DFT results

RbLiHfF6 in P312, on the lattice of RbLiTiF6
functional: PET-MAD-S 1.6 (machine-learned potential)
shear modulus (Hill average): 14.58 GPa
Young's modulus (Hill average): 39.25 GPa
elastic constant C11: 66.35 GPa
elastic constant C12: 35.34 GPa
elastic constant C13: 31.78 GPa
elastic constant C33: 54.10 GPa

LuBiSi2O7 in C2
functional: MACE-MPA-0 (machine-learned potential)
shear modulus (Hill average): 53.01 GPa
Young's modulus (Hill average): 139.4 GPa
Poisson's ratio (Hill average): 0.315
longitudinal speed of sound in a polycrystal: 5.619 km/s
transverse speed of sound in a polycrystal: 2.921 km/s
elastic Debye temperature: 409.6 K

Y2SbO2 in I4/mmm
functional: SevenNet-l3i5 (machine-learned potential)
shear modulus (Hill average): 24.64 GPa
Young's modulus (Hill average): 66.66 GPa
elastic constant C11: 129.5 GPa
elastic constant C12: 89.12 GPa
elastic constant C13: 36.06 GPa
elastic constant C33: 113.5 GPa

Pd2In3Bi in Fmm2
functional: PET-OMat-S (machine-learned potential)
shear modulus (Hill average): 25.19 GPa
Young's modulus (Hill average): 67.78 GPa
Poisson's ratio (Hill average): 0.345
longitudinal speed of sound in a polycrystal: 3.337 km/s
transverse speed of sound in a polycrystal: 1.623 km/s
elastic Debye temperature: 193.2 K

ScOCl in Pmmn
functional: rev-vdW-DF2
shear modulus (Hill average): 25.50 GPa
Young's modulus (Hill average): 62.51 GPa
Poisson's ratio (Hill average): 0.226

Ba2HfO4 in I4/mmm, pressurized to 15 GPa
functional: DFT-r2SCAN
shear modulus (Hill average): 65.74 GPa
Young's modulus (Hill average): 176.9 GPa
elastic constant C11: 363.0 GPa
elastic constant C12: 104.6 GPa
elastic constant C13: 113.5 GPa
elastic constant C44: 30.98 GPa

Sc2GaAl2N5 in I-4m2
functional: PET-OMat-S+D3(BJ) (machine-learned potential)
shear modulus (Hill average): 71.83 GPa
Young's modulus (Hill average): 188.8 GPa
elastic constant C11: 312.4 GPa
elastic constant C12: 56.95 GPa
elastic constant C13: 136.0 GPa
elastic constant C33: 239.0 GPa

Fe2Pd8Pt in C2/m
functional: MACE-MPA-0 (machine-learned potential)
shear modulus (Hill average): 62.15 GPa
Young's modulus (Hill average): 166.3 GPa
Poisson's ratio (Hill average): 0.338
longitudinal speed of sound in a polycrystal: 4.656 km/s
transverse speed of sound in a polycrystal: 2.304 km/s
elastic Debye temperature: 312.7 K

AuCu2Ag in I-4m2
functional: EAM (force field)
shear modulus (Hill average): 29.77 GPa
Young's modulus (Hill average): 83.11 GPa
elastic constant C11: 146.2 GPa
elastic constant C12: 130.7 GPa
elastic constant C13: 119.8 GPa
elastic constant C33: 164.3 GPa

Cd7Sn2 in P-31m
functional: MACE-MPA-0 (machine-learned potential)
shear modulus (Hill average): 3.59 GPa
Young's modulus (Hill average): 10.41 GPa
elastic constant C11: 36.47 GPa
elastic constant C12: 33.15 GPa
elastic constant C13: 38.51 GPa
elastic constant C33: 52.13 GPa

Ta3Pt5 in Cmmm
functional: PET-OMat-S (machine-learned potential)
shear modulus (Hill average): 95.98 GPa
Young's modulus (Hill average): 253.3 GPa
Poisson's ratio (Hill average): 0.320
longitudinal speed of sound in a polycrystal: 4.319 km/s
transverse speed of sound in a polycrystal: 2.224 km/s
elastic Debye temperature: 292.8 K

InNi3Sn3 in Cm
functional: PET-OMat-S (machine-learned potential)
shear modulus (Hill average): 43.78 GPa
Young's modulus (Hill average): 114.2 GPa
Poisson's ratio (Hill average): 0.304
longitudinal speed of sound in a polycrystal: 4.285 km/s
transverse speed of sound in a polycrystal: 2.275 km/s
elastic Debye temperature: 288.0 K

BaFeRhO6 in P312, pressurized to 1.5 GPa
functional: CHGNet 0.3.0 (machine-learned potential)
shear modulus (Hill average): 24.73 GPa
Young's modulus (Hill average): 66.85 GPa
elastic constant C11: 116.0 GPa
elastic constant C12: 61.89 GPa
elastic constant C13: 58.90 GPa
elastic constant C33: 90.26 GPa

Ba2AgB2S6 in C2/m
functional: MACE-MPA-0 (machine-learned potential)
shear modulus (Hill average): 11.25 GPa
Young's modulus (Hill average): 30.40 GPa
Poisson's ratio (Hill average): 0.351
longitudinal speed of sound in a polycrystal: 3.635 km/s
transverse speed of sound in a polycrystal: 1.741 km/s
elastic Debye temperature: 201.3 K

Ba2SrRuSe6 in I4/m
functional: MACE-MPA-0 (machine-learned potential)
shear modulus (Hill average): 11.63 GPa
Young's modulus (Hill average): 32.27 GPa
elastic constant C11: 60.71 GPa
elastic constant C12: 56.55 GPa
elastic constant C13: 24.85 GPa
elastic constant C33: 94.37 GPa

HfZr3Pb2As2 in P-6m2
functional: PET-OMat-S (machine-learned potential)
shear modulus (Hill average): 29.64 GPa
Young's modulus (Hill average): 80.29 GPa
highest zone-centre vibration of the computed cell: 255.4 cm⁻¹
energy relative to the P3m1 order: 0.219 meV/atom
Poisson's ratio (Hill average): 0.354
longitudinal speed of sound in a polycrystal: 3.781 km/s

H4MnSb3NS6 in R3
functional: DFT-PBEsol
shear modulus (Hill average): 14.33 GPa
Young's modulus (Hill average): 35.31 GPa
elastic constant C11: 51.82 GPa
elastic constant C12: 19.63 GPa
elastic constant C13: 8.95 GPa
elastic constant C33: 30.21 GPa

Hf2Zr2CN3 in R-3m
functional: PET-MAD-S 1.6 (machine-learned potential)
shear modulus (Hill average): 142.3 GPa
Young's modulus (Hill average): 346.2 GPa
elastic constant C11: 389.1 GPa
elastic constant C12: 103.6 GPa
elastic constant C13: 124.9 GPa
elastic constant C33: 347.9 GPa

MgNbRh2 in Fm-3m
functional: PET-OMat-S (machine-learned potential)
shear modulus (Hill average): 23.93 GPa
Young's modulus (Hill average): 68.67 GPa
elastic constant C11: 177.8 GPa
elastic constant C12: 173.6 GPa
elastic constant C44: 69.79 GPa
Poisson's ratio (Hill average): 0.435

RbVN2 in Fd-3m
functional: SG4
shear modulus (Hill average): 37.80 GPa
Young's modulus (Hill average): 101.7 GPa
elastic constant C11: 139.9 GPa
elastic constant C12: 94.21 GPa
elastic constant C44: 53.00 GPa

CsVCl6 in F-43m
functional: DFT-PBEsol
shear modulus (Hill average): 1.93 GPa
Young's modulus (Hill average): 5.22 GPa
elastic constant C11: 7.49 GPa
elastic constant C12: 5.07 GPa
elastic constant C44: 2.64 GPa

RuAlO4 in P21/c
functional: MACE-MPA-0 (machine-learned potential)
shear modulus (Hill average): 80.47 GPa
Young's modulus (Hill average): 209.4 GPa
Poisson's ratio (Hill average): 0.301
longitudinal speed of sound in a polycrystal: 7.330 km/s
transverse speed of sound in a polycrystal: 3.909 km/s
elastic Debye temperature: 601.6 K

MgCdTe2 in P-4m2
functional: SevenNet-0 (machine-learned potential)
shear modulus (Hill average): 10.93 GPa
Young's modulus (Hill average): 29.82 GPa
elastic constant C11: 53.87 GPa
elastic constant C12: 24.28 GPa
elastic constant C13: 31.75 GPa
elastic constant C33: 45.97 GPa

Fe2PtGa3 in P4/mmm
functional: SevenNet-0 (machine-learned potential)
shear modulus (Hill average): 33.87 GPa
Young's modulus (Hill average): 92.37 GPa
elastic constant C11: 123.6 GPa
elastic constant C12: 95.77 GPa
elastic constant C13: 103.3 GPa
elastic constant C33: 193.4 GPa